DFT results

zirconium sulfide Zr3S (Cmcm), (021) face
functional: r2SCAN+rVV10
surface energy: 1.7 J/m2